Relaxed structures from a DFT study of one Ar atom in amorphous HfAl2O5

They can include metastable forms, forms that only their symmetry keeps from distorting, and reference structures, such as a clean host or a free molecule. Many lattices were held, and may come from another functional. Learned potentials proposed many of the starting structures, and made any amorphous part.

A cell of the film with one added Ar (28 Al, 1 Ar, 14 Hf and 70 O atoms), relaxed in r2SCAN+rVV10:
113
Lattice="10.7325 -0.2375 -0.228 -0.2311 10.6139 0.0199 -0.227 0.023 10.953" pbc="T T T"
Hf 3.965 6.449 -0.066
O 9.477 0.018 0.036
O 2.278 5.303 0.003
Al 9.087 7.136 0.106
Hf 8.779 1.979 0.383
O 4.931 4.877 0.426
O 10.466 8.437 0.411
Al 5.662 3.342 0.491
O 5.598 9.767 0.486
Hf 0.362 4.937 0.59
Al 6.228 8.159 0.796
Al 4.655 0.298 1.089
O 0.31 2.62 1.063
O 2.81 10.086 1.234
O 4.779 2.056 1.334
O 7.264 3.284 1.289
O 7.927 8.128 1.28
O 9.58 5.894 1.399
Ar 1.841 7.348 1.605
O 4.929 7.287 1.604
Al 8.116 4.875 1.713
Hf 9.514 9.675 1.757
O 8.63 0.995 2.172
O 0.745 0.206 2.341
Al 1.062 1.929 2.529
O 1.131 4.602 2.611
O 7.019 5.953 2.633
O 9.002 3.782 2.898
O 4.856 0.197 2.989
O 2.699 1.681 3.139
Al 4.518 2.151 3.234
Al 7.977 2.306 3.196
Hf 2.375 10.188 3.206
Al 5.289 6.574 3.271
O 4.245 4.012 3.398
Al 7.845 7.426 3.358
O 9.12 8.686 3.484
Al 2.681 4.873 3.565
O 6.313 2.458 3.741
O 3.449 6.461 3.659
O 6.22 8.203 3.659
O 1.282 8.657 3.84
O 0.127 2.377 3.927
Al -0.11 4.128 3.899
Al 5.237 9.571 4.156
O 3.611 9.058 4.491
O 8.429 1.523 4.774
O 8.682 6.641 4.76
Al 2.572 7.599 4.832
Al 5.394 4.038 4.892
O 5.681 5.838 4.944
O 1.06 6.542 4.917
Al 10.131 1.153 4.955
O 1.873 4.108 4.97
Hf 10.439 7.987 4.961
O 4.492 2.265 5.192
O 0.123 10.538 5.181
O 10.054 4.226 5.32
O 5.881 10.251 5.674
O 7.006 3.764 5.822
Hf 6.614 1.684 5.866
Hf 8.453 5.203 6.172
Al 0.758 5.355 6.179
Hf 2.867 3.106 6.423
O 3.445 7.021 6.361
O 4.427 4.376 6.533
O 1.413 8.687 6.513
O 10.519 1.53 6.65
Al 5.026 6.197 6.646
O 9.555 8.848 6.632
O 10.391 6.294 6.771
Al 5.709 9.257 7.139
O 2.368 1.331 7.177
O 6.151 7.591 7.179
Hf 0.557 10.468 7.213
O 7.968 1.145 7.445
O 1.659 4.539 7.406
O 5.505 2.098 7.554
Al 9.321 2.259 7.698
O 8.878 3.913 7.88
O 4.181 9.169 7.941
O 8.197 6.231 7.96
Hf 2.617 7.967 8.045
O 5.744 5.424 8.22
Hf 9.833 7.602 8.24
Al 5.079 3.782 8.284
O 2.019 10.061 8.642
O 6.243 10.088 8.64
O 3.324 3.185 8.708
O 10.277 9.771 8.789
Al 2.943 1.191 8.896
O 3.203 6.13 8.898
Al 6.709 6.84 8.896
Al 5.943 1.364 9.106
Al 2.168 4.63 9.126
Hf 8.283 10.374 9.162
O 9.676 1.65 9.312
Al 8.631 4.968 9.333
O 0.946 7.874 9.257
O 8.194 8.272 9.443
O 0.692 3.842 9.738
Al 4.705 9.397 9.699
O 4.41 0.624 9.774
O 5.789 3.067 9.76
O 9.977 6.081 9.888
O 5.533 7.693 10.036
O 1.732 1.125 10.242
O 7.257 1.112 10.203
O 3.138 8.514 10.229
Al 0.466 2.254 10.314
O 7.496 5.96 10.399
Hf 1.244 9.533 10.48
O 9.042 3.863 10.704

A cell of the film (28 Al, 14 Hf and 70 O atoms), relaxed in r2SCAN+rVV10:
112
Lattice="10.7325 -0.2375 -0.228 -0.2311 10.6139 0.0199 -0.227 0.023 10.953" pbc="T T T"
O 9.626 0.12 -0.044
Al 8.924 7.173 0.023
Hf 3.879 6.583 0.089
O 4.507 4.772 0.348
Hf 8.867 2.077 0.377
O 10.474 8.405 0.36
Al 5.57 3.412 0.462
O 5.512 9.737 0.576
Hf 0.307 5.249 0.685
Al 4.547 0.332 1.037
O 0.344 2.644 1.133
O 7.23 3.418 1.143
O 2.013 6.449 1.096
O 7.906 8.217 1.179
O 2.715 10.089 1.19
O 4.8 2.059 1.327
O 9.379 5.958 1.364
Al 6.158 8.345 1.421
Hf 9.482 9.658 1.659
O 4.918 7.137 1.753
Al 8.057 4.851 1.867
O 8.645 0.922 2.078
O 0.737 0.124 2.331
Al 1.102 1.836 2.495
O 0.717 5.016 2.704
O 7.01 6.006 2.724
O 4.676 0.111 2.928
O 8.933 3.648 2.916
Al 1.786 6.472 2.96
O 2.726 1.669 3.106
Al 4.607 2.187 3.192
Al 5.098 5.961 3.201
Hf 2.345 10.098 3.183
Al 8.059 2.088 3.251
O 4.927 4.127 3.266
O 6.402 8.623 3.294
Al 7.831 7.476 3.415
O 1.396 8.271 3.394
O 9.239 8.617 3.41
O 6.4 1.878 3.726
O 3.39 6.452 3.727
O 0.078 2.275 3.82
Al -0.097 4.026 3.946
Al 5.214 9.637 4.126
O 3.608 9.055 4.571
O 8.562 1.356 4.807
O 8.644 6.726 4.821
Al 10.267 0.998 4.87
O 1.133 6.52 4.9
O 1.567 3.954 4.985
Al 5.355 4.075 5.011
O 5.701 5.899 5.029
O 0.378 10.428 5.026
O 4.465 2.394 5.075
Al 2.722 7.572 5.06
Hf -0.245 8.159 5.139
O 9.926 4.241 5.287
O 6.999 3.687 5.7
O 5.865 10.203 5.701
Hf 6.729 1.591 5.837
Hf 8.377 5.199 6.144
Al 0.713 5.262 6.119
Hf 2.777 3.053 6.231
O 1.561 8.618 6.398
O 4.343 4.363 6.536
O 3.471 6.938 6.543
O 9.674 8.861 6.509
Al 5.064 6.198 6.691
O 10.409 6.309 6.695
O -0.095 1.68 6.774
O 2.469 1.252 7.069
O 6.137 7.607 7.23
Al 5.687 9.271 7.206
Hf 0.657 10.416 7.153
O 8.126 1.094 7.409
O 1.523 4.414 7.406
O 5.616 2.047 7.522
Al 9.459 2.253 7.614
O 8.903 3.903 7.814
O 8.166 6.229 7.912
O 4.17 9.171 8.012
Hf 2.609 7.957 8.141
Al 5.076 3.703 8.205
O 5.71 5.375 8.194
Hf 9.783 7.617 8.174
O 3.336 3.088 8.588
O 2.006 10.061 8.631
O 10.261 9.797 8.684
O 6.259 10.122 8.685
Al 2.969 1.16 8.844
Al 2.297 4.518 8.943
Al 6.616 6.828 8.931
Al 5.943 1.351 9.144
O 2.972 6.105 9.122
Hf 8.337 10.433 9.134
O 9.92 1.824 9.243
O 0.875 7.933 9.185
Al 8.63 4.975 9.287
O 8.175 8.315 9.386
O 5.685 3.055 9.743
O 4.411 0.597 9.817
O 9.923 6.165 9.85
Al 4.729 9.326 9.787
O 5.382 7.623 10.038
O 7.381 1.246 10.119
O 1.76 1.194 10.194
O 1.195 4.116 10.224
O 7.446 5.941 10.297
O 3.05 8.546 10.258
Al 0.618 2.456 10.401
Hf 1.163 9.569 10.492
O 9.198 3.907 10.627

A cell of the film with one added Ar (28 Al, 1 Ar, 14 Hf and 70 O atoms), relaxed in r2SCAN+rVV10:
113
Lattice="10.4811 0.2632 -0.0373 0.2635 10.5905 -0.1359 -0.0382 -0.1349 10.8374" pbc="T T T"
O 6.541 5.876 0.041
Hf 4.696 6.863 -0.007
Hf 4.423 10.194 0.06
O 3.806 1.811 0.311
O 8.051 1.851 0.434
O 8.631 7.102 0.374
O 5.797 8.599 0.39
O 8.664 9.949 0.671
O 5.507 3.474 0.803
O 3.299 8.435 0.777
O 2.548 3.942 0.852
Al 9.602 8.45 0.904
Al 1.731 5.529 1.13
Ar 1.071 10.178 1.325
O 5.902 0.295 1.352
Hf 1.95 2.039 1.363
O 10.343 2.592 1.405
O 10.594 5.526 1.455
Al 7.555 6.276 1.465
O 7.967 4.552 1.688
Al 9.723 4.16 1.861
O 4.474 6.304 1.973
Al 6.298 9.129 2.049
O 3.324 0.499 2.085
Hf 5.069 1.907 2.215
Hf 8.227 0.823 2.305
O 7.177 7.599 2.53
Al 3.405 7.803 2.459
O 2.097 6.495 2.631
O 9.859 8.443 2.763
O 6.955 2.325 3.05
O 4.781 8.888 2.997
Al 4.667 5.087 3.246
O 7.465 9.979 3.168
O 3.939 3.391 3.285
O 9.76 0.702 3.402
O 1.602 1.879 3.388
O 2.364 8.937 3.411
O 9.387 3.797 3.528
Al 3.739 10.271 3.532
Al 7.619 3.888 3.624
O 6.331 5.119 3.777
Al 8.263 8.292 3.775
Al 0.744 8.456 3.938
O 4.955 0.785 4.039
Al 1.869 5.821 4.254
Al 2.559 2.94 4.438
O 1.285 4.207 4.429
Al 0.677 0.701 4.51
O 3.628 5.617 4.616
O 8.562 6.72 4.646
O 2.592 0.466 5.068
Al 10.086 3.823 5.128
O 0.848 7.016 5.074
O 0.536 9.653 5.237
O 7.88 9.189 5.295
Hf 6.402 0.307 5.408
O 7.997 4.15 5.44
Al 7.032 5.809 5.529
O 0.076 1.902 5.652
O 7.908 1.532 5.8
O 5.962 7.229 5.888
Al 9.696 6.639 6.036
O 3.123 3.282 6.132
Al 4.084 4.791 6.149
O 5.774 4.592 6.354
O 10.308 5.027 6.448
O 5.276 9.732 6.421
Al 3.589 10.381 6.365
O 2.909 8.768 6.539
O 5.56 1.702 6.784
Al 1.125 8.642 6.779
O 9.904 8.162 6.997
Hf 7.024 3.149 7.065
O 8.091 6.447 7.055
Hf 7.614 8.486 7.125
Hf 9.503 1.084 7.166
O 3.539 6.011 7.231
Hf 4.595 7.756 7.227
O 8.968 2.94 7.635
O 7.924 10.471 7.574
O 0.832 10.133 7.72
Al 2.561 2.824 7.797
O 3.124 0.867 7.859
O 0.93 2.121 8.078
Hf 10.307 4.279 8.397
O 1.466 7.492 8.37
Al 4.972 1.385 8.452
O 1.835 4.386 8.499
O 6.226 7.62 8.491
O 7.225 4.557 8.738
Al 1.588 0.536 8.92
O 4.002 2.83 8.859
Al 2.743 5.887 8.853
Al 10.229 7.854 8.869
O 9.774 6.135 8.99
O 6.618 2.083 9.116
O 8.512 8.511 9.078
O 3.786 7.598 9.194
O 9.282 0.889 9.304
Hf 7.731 6.467 9.295
O 5.606 10.524 9.313
Hf 7.784 10.652 9.691
O 4.183 5.074 9.809
O 2.678 9.869 9.766
Al 2.138 8.14 10.071
O 9.319 3.677 10.151
O 1.1 1.415 10.412
Al 3.97 3.451 10.547
Hf 7.173 3.529 10.507
O 0.344 8.155 10.532
Al 9.801 2.017 10.579
O 2.205 6.316 10.583

A cell of the film with one added Ar (28 Al, 1 Ar, 14 Hf and 70 O atoms), relaxed in r2SCAN+rVV10:
113
Lattice="10.4811 0.2632 -0.0373 0.2635 10.5905 -0.1359 -0.0382 -0.1349 10.8374" pbc="T T T"
O 6.613 5.888 0.05
Hf 4.778 6.873 0.007
Hf 4.432 10.182 0.039
O 3.809 1.808 0.264
O 5.864 8.606 0.348
O 8.731 7.122 0.436
O 8.048 1.892 0.491
O 5.532 3.486 0.748
O 2.381 3.883 0.685
O 3.328 8.391 0.696
O 8.761 10.081 0.701
Al 9.643 8.556 0.881
Al 1.697 5.485 1.031
O 5.919 0.279 1.25
Hf 1.994 2.006 1.468
O 10.282 2.369 1.548
Al 7.596 6.312 1.489
O 7.99 4.585 1.721
Al 9.678 4.01 1.839
O 0.197 5.16 1.943
O 3.291 0.491 2.024
O 4.481 6.307 1.96
Al 6.334 9.196 2.014
Hf 5.143 1.881 2.166
Hf 8.502 0.878 2.358
Al 3.313 7.851 2.382
O 2.094 6.508 2.464
O 7.129 7.628 2.53
O 9.799 8.405 2.697
O 3.842 3.317 2.863
O 4.752 8.955 2.859
O 7.02 2.271 3.026
Al 4.671 4.973 3.122
O 7.569 10.055 3.122
O 2.22 9.09 3.161
O 10.181 0.345 3.34
O 1.717 2.046 3.525
O 9.341 3.581 3.528
Al 0.848 5.893 3.545
Al 3.717 10.296 3.465
Al 7.599 3.847 3.65
O 6.306 5.048 3.769
Al 8.251 8.246 3.761
Al 0.574 8.883 3.836
O 4.984 0.784 3.979
Al 2.585 3.436 4.356
O 1.06 4.387 4.394
Al 0.893 0.8 4.609
O 3.679 4.94 4.56
O 8.508 6.643 4.615
O 0.54 7.14 4.774
Ar 3.565 7.437 4.78
O 2.654 0.313 5.076
Al 10.025 3.827 5.167
O 7.888 9.159 5.264
Hf 6.423 0.306 5.366
O 0.599 9.762 5.423
O 8.017 4.139 5.454
Al 7.04 5.786 5.579
O 0.083 1.92 5.706
O 7.939 1.518 5.768
Al 9.718 6.701 5.997
O 6.032 7.229 5.974
O 3.01 3.21 6.157
Al 4.103 4.639 6.222
O 5.336 9.709 6.404
Al 3.671 10.405 6.414
O 5.821 4.569 6.454
O 10.258 5.059 6.495
O 5.581 1.686 6.778
O 2.933 8.886 6.839
Al 1.143 8.732 6.893
O 9.923 8.194 7.012
Hf 7.066 3.11 7.094
O 8.129 6.489 7.078
Hf 7.589 8.501 7.125
Hf 9.532 1.046 7.193
O 3.592 5.962 7.231
Hf 4.601 7.73 7.308
O 7.936 10.483 7.572
O 9.001 2.92 7.672
Al 2.518 2.795 7.813
O 3.116 0.908 7.883
O 0.761 10.123 7.913
O 0.918 2.1 8.27
Hf 10.293 4.312 8.432
O 1.458 7.509 8.366
Al 4.962 1.422 8.454
O 1.809 4.388 8.464
O 6.232 7.611 8.547
O 4.02 2.897 8.813
O 7.398 4.556 8.78
Al 2.721 5.88 8.848
Al 10.241 7.921 8.887
Al 1.602 0.513 9.018
O 6.612 2.116 9.129
O 9.813 6.18 9.056
O 8.51 8.543 9.116
O 3.771 7.507 9.211
O 9.207 0.949 9.321
Hf 7.785 6.497 9.315
O 5.604 10.535 9.271
O 2.765 9.823 9.714
Hf 7.483 0.096 9.853
O 4.121 5.091 9.899
Al 2.139 8.141 10.064
O 9.491 3.698 10.379
Al 3.944 3.432 10.53
Hf 7.211 3.539 10.543
O 1.981 6.298 10.491
O 0.38 8.339 10.542
O 1.072 1.154 10.617
Al 9.833 1.937 10.636

A cell of the film with one added Ar (28 Al, 1 Ar, 14 Hf and 70 O atoms), relaxed in r2SCAN+rVV10:
113
Lattice="10.4811 0.2632 -0.0373 0.2635 10.5905 -0.1359 -0.0382 -0.1349 10.8374" pbc="T T T"
O 6.65 5.806 0.115
Hf 4.836 6.822 0.106
O 8.495 7.388 0.229
Hf 4.44 10.122 0.165
O 7.845 1.731 0.328
O 5.85 8.609 0.374
O 5.411 3.051 0.579
O 8.748 10.061 0.639
O 3.306 8.345 0.769
Al 9.611 8.558 0.905
O 0.958 3.896 1.128
Al 1.084 5.731 1.208
Hf 1.595 1.933 1.276
O 5.852 0.288 1.434
O 9.911 2.234 1.496
Al 7.981 6.241 1.468
Ar 3.275 4.306 1.556
O 9.851 5.932 1.645
Al 9.748 4.079 1.693
O 7.902 4.373 1.662
O 3.336 0.693 1.911
O 4.562 6.447 2.144
Al 6.383 9.128 2.067
Hf 8.506 0.816 2.26
Hf 5.299 1.928 2.442
O 7.272 7.563 2.495
Al 3.336 7.83 2.454
O 1.955 6.549 2.608
O 9.856 8.47 2.74
O 4.761 8.974 2.877
O 7.167 2.261 3.137
O 10.279 0.344 3.216
O 7.599 10.001 3.15
O 2.331 9.07 3.301
O 1.735 2.054 3.358
Al 3.746 10.358 3.408
O 9.542 3.85 3.452
Al 4.845 5.278 3.47
O 4.311 3.471 3.641
Al 7.775 3.919 3.587
O 6.528 5.188 3.834
Al 8.321 8.242 3.764
Al 0.628 8.929 3.836
O 5.001 0.738 4.031
Al 1.884 6.048 4.319
Al 2.648 3.158 4.403
O 1.356 4.402 4.404
Al 0.889 0.848 4.48
O 3.66 5.761 4.721
O 8.645 6.714 4.7
O 2.63 0.46 5.001
Al 10.171 3.971 5.096
O 0.875 7.264 5.135
O 7.969 9.149 5.281
O 8.158 4.102 5.412
O 0.546 9.881 5.393
Hf 6.463 0.237 5.468
O 0.242 2.053 5.59
Al 7.144 5.766 5.573
O 8.087 1.358 5.975
O 6.031 7.197 5.959
O 3.083 3.316 6.129
Al 9.797 6.692 6.063
Al 4.152 4.745 6.226
O 5.871 4.556 6.329
O 5.188 9.692 6.267
Al 3.543 10.333 6.317
O 10.443 5.103 6.494
O 5.628 1.737 6.6
O 2.906 8.715 6.566
Al 1.129 8.624 6.779
O 9.906 8.191 7.048
Hf 9.829 1.159 7.092
Hf 7.148 3.106 7.068
O 8.157 6.359 7.103
Hf 7.64 8.403 7.076
O 3.613 5.935 7.348
Hf 4.592 7.707 7.268
O 9.123 3.015 7.587
O 7.284 10.294 7.57
O 3.164 0.864 7.809
Al 2.601 2.752 7.775
O 0.929 10.093 7.835
O 0.978 2.041 8.236
Al 5.055 1.335 8.255
O 1.469 7.462 8.421
O 4.241 2.918 8.52
Hf 10.353 4.309 8.469
O 6.211 7.593 8.53
O 1.89 4.297 8.55
O 7.265 4.527 8.758
O 6.667 2.076 8.944
Al 10.239 7.902 8.928
O 9.048 0.835 9.045
Al 2.728 5.837 8.972
O 8.52 8.573 9.011
Al 1.656 0.495 9.097
O 9.797 6.146 9.099
Hf 7.728 6.465 9.29
O 3.783 7.441 9.306
O 5.205 0.11 9.578
Hf 7.631 10.564 9.573
O 2.799 9.794 9.788
O 4.123 5.016 9.992
Al 2.151 8.092 10.117
Al 4.072 3.274 10.211
O 9.323 3.541 10.221
Al 9.535 1.763 10.507
Hf 7.149 3.476 10.493
O 0.67 0.802 10.599
O 2.869 2.057 10.59
O 1.926 6.195 10.643
O 0.386 8.271 10.599

A cell of the film with one added Ar (28 Al, 1 Ar, 14 Hf and 70 O atoms), relaxed in r2SCAN+rVV10:
113
Lattice="10.4811 0.2632 -0.0373 0.2635 10.5905 -0.1359 -0.0382 -0.1349 10.8374" pbc="T T T"
O 6.61 5.813 0.148
Al 0.498 5.564 0.174
Hf 4.778 6.82 0.195
Hf 4.469 10.123 0.172
O 7.808 1.721 0.313
O 8.462 7.385 0.27
O 5.838 8.589 0.442
O 5.349 3.147 0.592
O 0.789 3.802 0.594
O 8.741 10.063 0.628
O 3.299 8.344 0.801
Al 9.587 8.569 0.901
Hf 1.59 1.949 1.184
O 5.905 0.279 1.426
O 9.897 2.238 1.467
O 9.864 5.871 1.506
Al 7.942 6.228 1.493
Al 9.761 4.055 1.677
O 7.91 4.362 1.654
O 3.484 0.879 1.806
Ar 2.531 4.864 1.978
Al 6.391 9.133 2.113
O 4.499 6.53 2.227
Hf 8.46 0.817 2.271
Hf 5.325 1.999 2.35
O 7.292 7.554 2.563
Al 3.349 8.06 2.552
O 9.865 8.434 2.693
O 2.295 9.655 2.897
O 4.761 9.106 2.958
O 7.191 2.284 3.122
O 10.14 0.371 3.226
O 7.584 9.997 3.184
O 1.746 2.028 3.304
O 4.251 3.508 3.428
O 9.585 3.89 3.433
O 1.967 7.302 3.38
Al 3.773 10.6 3.352
Al 4.845 5.276 3.452
Al 0.83 8.851 3.532
Al 7.801 3.914 3.579
O 6.543 5.181 3.829
Al 8.392 8.247 3.807
O 5.025 0.877 4.017
Al 0.927 0.703 4.403
Al 2.671 3.138 4.364
O 1.388 4.393 4.495
Al 1.992 6.051 4.623
O 3.757 5.667 4.804
O 8.715 6.728 4.813
O 2.677 0.508 5.039
Al 10.213 3.882 5.082
O 0.717 9.571 5.183
O 7.994 9.166 5.295
Hf 6.437 0.205 5.428
O 8.177 4.06 5.397
O 0.22 1.909 5.538
Al 7.2 5.729 5.586
O 1.03 6.886 5.773
O 8.05 1.321 5.929
O 6.132 7.169 6.014
O 3.149 3.264 6.106
Al 9.857 6.597 6.212
O 5.925 4.526 6.328
Al 4.214 4.687 6.278
O 5.216 9.677 6.264
Al 3.564 10.317 6.324
O 5.62 1.696 6.619
O 10.367 4.917 6.563
O 2.978 8.683 6.584
Al 1.179 8.497 6.711
Hf 9.757 1.082 7.048
Hf 7.131 3.05 7.055
O 9.866 8.211 7.104
Hf 7.703 8.372 7.074
O 8.252 6.299 7.237
Hf 4.647 7.698 7.291
O 3.702 5.906 7.388
O 9.085 2.888 7.573
O 7.334 10.244 7.593
O 0.971 10.087 7.678
O 3.18 0.861 7.831
Al 2.63 2.744 7.765
O 0.983 2.034 8.205
Al 5.044 1.341 8.279
Hf 10.367 4.136 8.428
O 1.479 7.503 8.433
O 4.261 2.952 8.535
O 1.906 4.303 8.517
O 6.248 7.597 8.564
O 7.208 4.527 8.759
O 6.66 2.048 8.943
Al 2.745 5.862 8.942
Al 10.258 7.942 8.929
Al 1.636 0.447 9.028
O 9.067 0.75 9.051
O 8.532 8.504 9.065
Hf 7.702 6.46 9.332
O 3.815 7.463 9.325
O 9.972 6.03 9.382
O 5.201 0.087 9.575
Hf 7.627 10.531 9.592
O 2.796 9.811 9.804
O 9.191 3.453 10.088
O 4.044 5.047 10.084
Al 2.165 8.105 10.127
Al 4.029 3.338 10.229
O 0.666 0.78 10.549
Al 9.506 1.724 10.503
Hf 7.122 3.464 10.469
O 2.839 2.151 10.567
O 1.916 6.246 10.56
O 0.377 8.262 10.611

A cell of the film (28 Al, 14 Hf and 70 O atoms), relaxed in r2SCAN+rVV10:
112
Lattice="10.4811 0.2632 -0.0373 0.2635 10.5905 -0.1359 -0.0382 -0.1349 10.8374" pbc="T T T"
O 6.709 5.84 0.048
Hf 4.861 6.787 0.101
Hf 4.442 10.044 0.096
O 8.603 7.37 0.201
O 7.962 1.805 0.33
O 5.848 8.578 0.39
O 3.452 2.363 0.614
O 5.639 3.35 0.666
O 8.71 10.109 0.655
O 3.305 8.332 0.765
Al 9.624 8.625 0.84
O 5.773 0.309 1.323
Al 1.226 5.685 1.284
O 1.265 3.896 1.425
Al 8.094 6.251 1.447
Hf 1.707 1.896 1.491
O 10.024 2.268 1.492
O 8.012 4.426 1.651
O 9.975 5.897 1.671
Al 9.89 4.093 1.798
O 3.238 0.432 1.95
O 4.458 6.322 2.042
Al 6.376 9.127 2.055
Hf 5.048 1.958 2.205
Hf 8.463 0.938 2.26
O 7.297 7.559 2.442
Al 3.338 7.782 2.45
O 1.993 6.512 2.682
O 9.848 8.474 2.678
O 4.793 8.876 2.948
O 7.009 2.296 2.985
O 7.583 10.062 3.087
O 10.301 0.397 3.171
O 4.023 3.517 3.297
Al 4.724 5.184 3.348
O 2.32 9.005 3.285
Al 3.747 10.268 3.444
O 1.743 1.969 3.525
O 9.468 3.697 3.483
Al 7.685 3.893 3.523
Al 8.322 8.217 3.733
Al 0.598 9.047 3.655
O 6.398 5.124 3.81
O 4.95 0.788 3.951
Al 2.59 3.228 4.394
Al 1.838 5.998 4.374
O 1.24 4.37 4.47
Al 0.888 0.788 4.607
O 8.637 6.686 4.635
O 3.619 5.655 4.703
O 2.653 0.315 5.062
Al 10.059 3.875 5.137
O 7.824 9.111 5.205
Hf 6.451 0.301 5.306
O 0.899 7.127 5.32
O 0.501 9.775 5.297
O 8.073 4.135 5.392
Al 7.07 5.788 5.524
O 7.999 1.482 5.653
O 0.12 1.949 5.66
O 5.891 7.147 5.917
O 3.117 3.294 6.127
Al 9.729 6.697 6.074
Al 4.128 4.768 6.216
O 5.828 4.542 6.368
O 5.365 9.696 6.445
Al 3.662 10.292 6.363
O 10.275 5.048 6.498
O 2.952 8.701 6.567
O 5.609 1.691 6.664
Al 1.127 8.549 6.665
Hf 7.108 3.093 7.011
O 8.069 6.51 7.027
O 9.857 8.232 7.028
Hf 9.568 0.987 7.102
Hf 7.512 8.534 7.08
Hf 4.552 7.647 7.299
O 3.574 5.887 7.388
O 7.881 10.515 7.446
O 9.038 2.87 7.607
O 0.874 10.043 7.723
O 3.16 0.84 7.814
Al 2.561 2.762 7.789
O 0.968 2.04 8.202
Al 5.021 1.343 8.326
Hf 10.297 4.274 8.41
O 1.472 7.44 8.403
O 1.822 4.309 8.529
O 6.191 7.636 8.52
O 7.394 4.554 8.699
O 4.077 2.796 8.794
Al 10.227 7.953 8.856
Al 1.593 0.435 8.952
O 6.651 2.106 8.99
Al 2.629 5.847 8.988
O 9.787 6.178 8.987
O 8.465 8.616 9.013
O 9.244 0.844 9.2
Hf 7.756 6.519 9.244
O 3.775 7.426 9.328
O 5.577 10.582 9.341
Hf 7.48 0.078 9.748
O 2.789 9.794 9.717
O 3.999 5.04 10.063
Al 2.131 8.095 10.107
O 9.475 3.612 10.251
Al 4.186 3.383 10.427
Al 9.751 1.857 10.546
Hf 7.302 3.543 10.476
O 0.373 8.401 10.514
O 0.98 1.064 10.558
O 1.839 6.232 10.652

A cell of the film with one added Ar (28 Al, 1 Ar, 14 Hf and 70 O atoms), relaxed in r2SCAN+rVV10:
113
Lattice="10.9359 -0.1394 -0.2525 -0.1407 10.7246 0.3074 -0.2555 0.3071 10.7412" pbc="T T T"
Al 6.654 1.037 0.001
O 10.372 3.669 0.179
O 7.466 10.28 0.166
O 5.836 6.668 0.326
O 8.652 7.789 0.3
O 2.91 8.75 0.254
O 5.218 9.06 0.304
O 9.989 10.048 0.389
Hf 8.231 3.89 0.546
Hf 10.721 8.05 0.508
O 8.105 1.825 0.617
Al 4.19 7.572 0.579
Hf 0.884 0.531 0.75
O 5.193 0.815 0.927
Al 3.908 10.15 0.889
Al 8.929 0.229 0.99
O 1.865 2.171 1.449
O 1.232 6.863 1.357
Al 3.343 3.285 1.452
O 2.069 4.571 1.56
O 7.582 5.488 1.737
O 10.47 1.149 1.837
O 4.87 4.691 1.821
Al 8.304 7.09 1.848
O 0.961 9.465 1.943
Al 5.911 6.282 2.237
Hf 0.291 3.363 2.299
O 9.191 3.495 2.341
O 4.38 7.295 2.359
O 9.87 7.164 2.536
Al 4.737 0.874 2.65
O 6.981 7.865 2.658
O 3.418 10.256 2.69
Al 1.88 6.042 2.79
O 4.132 2.51 2.862
O 8.484 10.361 2.927
O 0.429 5.152 3.361
Al 1.956 9.375 3.351
O 6.049 0.334 3.627
Al 5.021 3.984 3.628
O 2.157 7.66 3.686
O 6.591 3.087 3.837
Al 8.334 3.365 3.819
O 3.218 5.327 3.803
Al 10.089 5.963 3.821
Hf 10.216 0.516 3.917
O 5.85 5.743 4.069
O 0.247 2.572 4.203
Hf 7.413 9.225 4.237
Hf 4.033 7.289 4.413
O 8.695 4.967 4.476
O 1.101 10.369 4.524
O 8.588 1.76 4.557
Al 6.815 1.446 4.768
O 8.245 7.47 5.009
Al 7.336 5.968 5.112
O 5.665 8.383 5.066
O 9.267 9.618 5.142
O 4.329 3.621 5.321
Al 3.025 4.754 5.454
O -0.129 6.795 5.515
O 2.446 1.83 5.784
Al 0.914 2.66 5.844
Al 9.861 8.11 5.85
O 3.228 8.752 5.802
O 1.395 4.457 5.959
O 0.007 0.957 6.144
O 6.918 10.531 6.146
O 3.491 6.256 6.173
O 4.185 0.332 6.344
Al 4.17 2.131 6.32
O 6.129 2.085 6.345
Hf 1.892 10.455 6.491
Al 0.456 5.708 6.797
O 7.09 5.688 6.825
Hf 5.148 9.44 6.754
O 0.401 9.028 6.965
Al 2.997 7.59 7.317
O 9.989 4.956 7.422
O 9.493 7.43 7.465
Hf 7.182 1.006 7.637
O 0.559 2.86 7.625
O 4.783 7.67 7.784
Al -0.162 1.236 7.907
O 9.037 1.844 7.922
O 1.447 6.751 7.94
O 3.802 2.722 7.993
Al 5.884 6.326 7.988
O 1.586 0.576 8.09
Al 8.518 6.053 8.072
O 2.777 9.174 8.167
Ar 8.942 9.843 8.362
Al 0.136 8.005 8.47
O 6.173 9.941 8.508
O 5.006 5.094 8.831
Hf 10.068 3.539 8.873
O 7.195 7.149 8.854
O 6.068 1.888 9.089
Hf 2.138 2.487 9.135
Al 5.024 3.352 9.215
O 8.356 4.673 9.284
O 1.159 4.229 9.515
Al 2.023 9.94 9.547
O 0.123 1.77 9.735
O 0.403 9.264 9.74
O -0.31 6.95 9.954
Hf 6.634 8.725 10.146
O 2.551 0.719 10.348
O 3.581 3.482 10.447
Hf 1.35 5.934 10.524
O 3.276 6.413 10.471
O 6.057 3.93 10.685
Al 4.811 5.329 10.703
